HfO2, recoiling Hf atom, monoclinic baddeleyite structure, axes a < b < c, β = 99°, bonded to 7 O, 192-atom cell at 0 K, kicked along [-1 -0.09 0.02], 47° from pointing at a bonded neighbour, on a line that passes 0.8 Å from the O atom 3.5 Å ahead | r2SCAN molecular dynamics (remark: this method missed its lab check in oxides) | threshold displacement energy for any permanent damage 49.1 eV | displacement threshold Td for generating any Frenkel pair 49.1 eV